Computed values

MoZnO4, Zn-site B in a sheet, 1-in-6 replacement by PBEsol (remark: doubtful: the cell isn't fully relaxed) => E_vac − E_CBM 4.90 eV
Fe3Ru3V2 (space group R3m), Fe-site Cu (next to 1 Fe, 7 Ru and 6 V), 1-in-12 replacement by PBEsol => unit-cell edge length a 4.133 Å, unit cell dimension c 20.27 Å, doped-site bond distance d_avg, averaged over the 14 nearest neighbours 2.712 Å, change in cell volume per atom -0.225 %